Computed values

monoclinic Sn3SSeTe in No. 8 was studied in DFT (PBEsol), where its energy of formation equals -0.39 eV per atom.